First-principles data

Crystal & Case & Theory & Remark & Zero-point energy correction to the forward activation energy, with hydrogen [eV] & Zero-point vibrational energy (ZPVE) correction to the forward barrier height, deuterium case [eV] & ΔE_ZPE,rev (H) [eV] & Zero-point vibrational energy correction to the reverse activation barrier, deuterium isotope [eV] & ΔE_ZPE (reaction, H) [eV] & Reaction-energy shift from zero-point motion for ²H [eV] \\
\hline
regular Si-O bond near the interface of SiO₂ on the polar faces of 4H-SiC & 1.7 Å into the amorphous SiO2 from interface 1, the Si face, (0001), of 4H-SiC against SiO2, total charge 0, reaction: among the atoms of Si-O + HF, a step that breaks F-H and forms Si-F and O-H & r2SCAN meta-GGA & one path at one site in one model; a more direct path may be much lower; only H's modes are counted, with one too many at the saddle; not checked against measurements & -0.057 & -0.040 & -0.078 & -0.055 & 0.021 & 0.015 \\
As_2O≡Ga• defect near the interface of Al₂O₃ on cation-ended In₀.₅Ga₀.₅As(001) & 0.5 Å into the In0.5Ga0.5As from interface 2, the lower cation-terminated (001) face of In0.5Ga0.5As against Al2O3, total charge 0, reaction: among the atoms of Ga-H + H′2, a step that breaks In-H and H-H and forms Ga-H, In-O and H-H & r2SCAN meta-GGA & one path at one site in one model; a more direct path may be much lower; the reactants have a lower arrangement; only H's modes are counted; not checked against measurements & 0.010 & 0.007 & -0.047 & -0.033 & 0.056 & 0.040 \\
Si dangling bond with one Ge, one O and one Si neighbour near the interface of HfO₂/SiO₂ on (001)-oriented Si₀.₇₅Ge₀.₂₅ strained to Si & 0.6 Å into the Si0.75Ge0.25 from interface 1, the upper (001) face of Si0.75Ge0.25 against SiO2, total charge +1, reaction: Si-H → H in one of that atom's back bonds & r2SCAN meta-GGA & one path at one site in one model; the end is hardly a minimum; only H's modes are counted, with one too many at the saddle; the same calculation in HSE06 missed its lab check & -0.059 & -0.042 & -0.023 & -0.016 & -0.036 & -0.026 \\
near-interface Si dangling bond with three Si back-bonds at HfSiO₄/Si(001) & 0.5 Å into the Si from interface 2, the lower (001) face of Si against HfSiO4, total charge 0, reaction: Si• + HCl → Si-Cl + H & r2SCAN meta-GGA & one path at one site in one model; a route with other bond changes is lower; the released atom ends up bonded, not free; only H's modes are counted; not checked against measurements & -0.124 & -0.088 & -0.142 & -0.100 & 0.018 & 0.012 \\